Computed values

orthorhombic AgCu2SbO4 (Immm) / r2SCAN+rVV10 / density ρ 6.43 g/cm³ / E_compound − E_competing phases 299 meV atom⁻¹ / cohesive energy 3.91 eV atom⁻¹ / N(EF) 0.24 per eV per atom
monoclinic La2Sn2O5 (P21/m) / r2SCAN+rVV10 / V/N 17.4 Å³ per atom
ZrZnBi2 (P4/nmm) / r2SCAN+rVV10 / density ρ 9.58 g/cm³ / E_compound − E_competing phases 210 meV atom⁻¹ / cohesive energy 3.29 eV atom⁻¹ / N(EF) 0.60 per eV per atom
orthorhombic CrAgGe2 (Pmm2) / DFT-r2SCAN / net magnetic moment μ 0.00 μ_B/atom
monoclinic CuNiF8 (C2/m) / DFT-r2SCAN / density ρ 3.99 g/cm³ / E_compound − E_competing phases 95 meV atom⁻¹ / cohesive energy 2.92 eV atom⁻¹ / N(EF) 0.49 per eV per atom
orthorhombic CuFeSc2O5 (Pmma) / r2SCAN+U / V/N 12.0 Å³ per atom
MgMnB4 (Pbam), no spin / DFT-r2SCAN / V/N 8.6 Å³ per atom
orthorhombic CaMgGe2 (Cmcm) / DFT-r2SCAN / V/N 22.5 Å³ per atom
Li5CuO3 (P3m1) / DFT-HSE06 / theoretical smallest valence-to-conduction band separation at the same k-point 2.90 eV
hexagonal CaBe5P4 (P63mc), (10-11) face / DFT-r2SCAN (remark: may be polar) / surface energy γ 0.74 J m-2
monoclinic Co2VO5 (Cc) / DFT-HSE06 / average altermagnetic splitting ⟨ΔE⟩ from HSE06 0.064 eV
cubic La2Tc2O7 (Fd-3m), (110) face / DFT-r2SCAN / E_vac − E_VBM 3.67 eV
tetragonal ScIn3S6 (I41/amd) / r2SCAN+rVV10 / theoretical smallest valence-to-conduction band separation at the same k-point 1.34 eV
cubic VPd6Sb (Fm-3m) / DFT-r2SCAN / V/N 15.5 Å³ per atom
Cu3AlO6 (R3) / DFT-HSE06 / theoretical band gap 2.16 eV
HfGeF8 (Pbcm) / r2SCAN+rVV10 / theoretical band gap 6.29 eV